Calculated properties

1. AlCu₂SiZn₄ (P6̄m2): DFT-LDA calculated band gap 0.0 eV